Computed values

- absorbed moisture (a single H2O, molecular or as two -OH groups) in amorphous indium-gallium-zinc oxide with a metal atom ratio of 4:1:1, at a site beside a void where it rests at charge 0 as two hydroxyls, with O bonded to Ga at 2.04 Å, In at 2.34 Å, In at 2.38 Å, and O bonded to In at 2.21 Å, In at 2.24 Å, In at 2.28 Å: r2SCAN (remark: a learned potential made the glass; not checked against measurements, and a related check on crystals missed; one site in one model) E_2OH − E_molecule -0.91 eV
- incorporated water (one molecule, as H2O or two hydroxyls) in InGaZnO4 glass cooled at 270 K ps⁻¹, at a site beside a void where it rests at charge 0 as two hydroxyls, with O bonded to Ga at 1.88 Å, In at 2.14 Å, and O bonded to Ga at 1.90 Å, In at 2.24 Å: DD-PBE0 (remark: a learned potential made the glass; not checked against measurements, and a related check on crystals missed; one site in one model; includes a lasting rearrangement of the glass) E_2OH − E_molecule -0.44 eV
- single absorbed water molecule in amorphous In2O3 (as H2O or 2 OH), at a site beside a void where it rests at charge 0 as two hydroxyls, with O bonded to In at 2.16 Å, In at 2.29 Å, In at 2.31 Å, and O bonded to In at 2.12 Å, In at 2.24 Å, In at 2.63 Å: DD-PBE0 (remark: a learned potential made the glass; not checked against measurements, and a related check on crystals missed; one site in one model) E_2OH − E_molecule -0.87 eV
- one added water molecule (whole or as two hydroxyls) in amorphous In-Ga oxide (In:Ga = 3:1), at a site beside a void where it rests at charge 0 as two hydroxyls, with O bonded to Ga at 1.95 Å, In at 2.14 Å, In at 2.30 Å, and O bonded to Ga at 1.88 Å, In at 2.24 Å: DD-PBE0 (remark: a learned potential made the glass; not checked against measurements, and a related check on crystals missed; one site in one model; includes a lasting rearrangement of the glass) E_2OH − E_molecule -0.85 eV
- absorbed moisture (a single H2O, molecular or as two -OH groups) in amorphous indium-gallium-zinc oxide with a metal atom ratio of 2:1:3, at a site beside a void where it rests at charge 0 as two hydroxyls, with O bonded to Zn at 2.01 Å, In at 2.18 Å, In at 2.30 Å, and O bonded to Zn at 1.92 Å, In at 2.13 Å: DD-PBE0 (remark: a learned potential made the glass; not checked against measurements, and a related check on crystals missed; one site in one model) E_2OH − E_molecule -0.90 eV
- absorbed moisture (a single H2O, molecular or as two -OH groups) in amorphous indium-gallium-zinc oxide with a metal atom ratio of 1:3:6, mean over near-void sites: HISS (remark: a learned potential made the glass; not checked against measurements, and a related check on crystals missed) E_2OH − E_molecule -0.51 eV
- absorbed moisture (a single H2O, molecular or as two -OH groups) in amorphous indium-gallium-zinc oxide with a metal atom ratio of 3:1:1, at a site beside a void where it rests at charge 0 as two hydroxyls, with O bonded to Zn at 2.04 Å, Zn at 2.08 Å, Zn at 2.12 Å, and O bonded to Ga at 2.10 Å, In at 2.12 Å, Zn at 2.12 Å: HSE06 (remark: a learned potential made the glass; not checked against measurements, and a related check on crystals missed; one site in one model) E_2OH − E_molecule -0.50 eV
- absorbed moisture (a single H2O, molecular or as two -OH groups) in amorphous indium-gallium-zinc oxide with a metal atom ratio of 1:1:2, at a site beside a void where it rests at charge 0 as two hydroxyls, with O bonded to Ga at 1.91 Å, In at 2.13 Å, and O bonded to Zn at 1.98 Å, In at 2.21 Å: DD-PBE0 (remark: a learned potential made the glass; not checked against measurements, and a related check on crystals missed; one site in one model; includes a lasting rearrangement of the glass) E_2OH − E_molecule -0.27 eV
- absorbed moisture (a single H2O, molecular or as two -OH groups) in amorphous indium-gallium-zinc oxide with a metal atom ratio of 3:2:1, at a site beside a void where it rests at charge 0 as two hydroxyls, with O bonded to In at 2.19 Å, In at 2.27 Å, In at 2.38 Å, and O bonded to Ga at 1.96 Å, Ga at 2.02 Å: HISS (remark: a learned potential made the glass; not checked against measurements, and a related check on crystals missed; one site in one model) E_2OH − E_molecule -0.06 eV
- absorbed moisture (a single H2O, molecular or as two -OH groups) in amorphous indium-gallium-zinc oxide with a metal atom ratio of 5:1:3, mean over near-void sites: HISS (remark: a learned potential made the glass; not checked against measurements, and a related check on crystals missed) E_2OH − E_molecule -1.01 eV
- absorbed moisture (a single H2O, molecular or as two -OH groups) in amorphous indium-gallium-zinc oxide with a metal atom ratio of 4:2:3, mean over near-void sites: HSE06 (relaxed in HSE06) (remark: a learned potential made the glass; not checked against measurements, and a related check on crystals missed) E_2OH − E_molecule -0.57 eV
- one added water molecule (whole or as two hydroxyls) in amorphous Ga-Zn oxide (Ga:Zn = 5:1), at a site beside a void where it rests at charge 0 as two hydroxyls, with O bonded to Ga at 1.91 Å, Zn at 2.08 Å, and O bonded to Ga at 1.95 Å, Zn at 2.08 Å, Ga at 2.09 Å: HISS (remark: a learned potential made the glass; not checked against measurements, and a related check on crystals missed; one site in one model) E_2OH − E_molecule -0.48 eV
- one added water molecule (whole or as two hydroxyls) in amorphous In-Ga-Zn oxide (In:Ga:Zn = 2:3:1), at a site beside a void where it rests at charge 0 as two hydroxyls, with O bonded to In at 2.09 Å, In at 2.21 Å, and O bonded to Zn at 1.94 Å, In at 2.14 Å: HSE06 (relaxed in HSE06) (remark: a learned potential made the glass; not checked against measurements, and a related check on crystals missed; one site in one model) E_2OH − E_molecule -0.53 eV
- absorbed moisture (a single H2O, molecular or as two -OH groups) in amorphous indium-gallium-zinc oxide with a metal atom ratio of 2:1:1, at a site beside a void where it rests at charge 0 as two hydroxyls, with O bonded to Zn at 2.07 Å, In at 2.16 Å, In at 2.55 Å, and O bonded to Zn at 1.99 Å, In at 2.10 Å: HSE06 (remark: a learned potential made the glass; not checked against measurements, and a related check on crystals missed; one site in one model; includes a lasting rearrangement of the glass) E_2OH − E_molecule -0.69 eV
- one added water molecule (whole or as two hydroxyls) in amorphous In-Ga oxide (In:Ga = 1:5), at a site beside a void where it rests at charge 0 as two hydroxyls, with O bonded to Ga at 1.85 Å, Ga at 2.17 Å, and O bonded to Ga at 1.87 Å, Ga at 1.94 Å: HSE06 (relaxed in HSE06) (remark: a learned potential made the glass; not checked against measurements, and a related check on crystals missed; one site in one model) E_2OH − E_molecule -0.11 eV
- absorbed moisture (a single H2O, molecular or as two -OH groups) in amorphous indium-gallium-zinc oxide with a metal atom ratio of 1:2:1, at a site beside a void where it rests at charge 0 as two hydroxyls, with O bonded to Zn at 2.02 Å, Ga at 2.05 Å, Ga at 2.05 Å, and O bonded to Zn at 2.03 Å, In at 2.12 Å: DD-PBE0 (remark: a learned potential made the glass; not checked against measurements, and a related check on crystals missed; one site in one model) E_2OH − E_molecule -0.47 eV
- one added water molecule (whole or as two hydroxyls) in amorphous Ga-Zn oxide (Ga:Zn = 1:5), at a site beside a void where it rests at charge 0 as two hydroxyls, with O bonded to Zn at 2.02 Å, Zn at 2.03 Å, Zn at 2.22 Å, and O bonded to Zn at 1.99 Å, Zn at 2.03 Å, Zn at 2.08 Å: HISS (remark: a learned potential made the glass; not checked against measurements, and a related check on crystals missed; one site in one model; includes a lasting rearrangement of the glass) E_2OH − E_molecule -0.99 eV
- one added water molecule (whole or as two hydroxyls) in amorphous In-Zn oxide (In:Zn = 1:1), at a site beside a void where it rests at charge 0 as two hydroxyls, with O bonded to Zn at 1.95 Å, Zn at 2.12 Å, In at 2.15 Å, and O bonded to Zn at 2.01 Å, Zn at 2.14 Å, Zn at 2.23 Å: HSE06 (remark: a learned potential made the glass; not checked against measurements, and a related check on crystals missed; one site in one model; includes a lasting rearrangement of the glass) E_2OH − E_molecule -0.18 eV
- one added water molecule (whole or as two hydroxyls) in amorphous In-Ga oxide (In:Ga = 2:1), at a site beside a void where it rests at charge 0 as two hydroxyls, with O bonded to Ga at 2.00 Å, In at 2.18 Å, In at 2.24 Å, and O bonded to In at 2.27 Å, In at 2.27 Å, In at 2.39 Å: DD-PBE0 (remark: a learned potential made the glass; not checked against measurements, and a related check on crystals missed; one site in one model) E_2OH − E_molecule -1.09 eV
- one added water molecule (whole or as two hydroxyls) in amorphous In-Ga-Zn oxide (In:Ga:Zn = 2:1:2), at a site beside a void where it rests at charge 0 as two hydroxyls, with O bonded to Zn at 2.09 Å, In at 2.25 Å, In at 2.29 Å, and O bonded to Zn at 1.95 Å, In at 2.30 Å: HSE06 (remark: a learned potential made the glass; not checked against measurements, and a related check on crystals missed; one site in one model) E_2OH − E_molecule -0.12 eV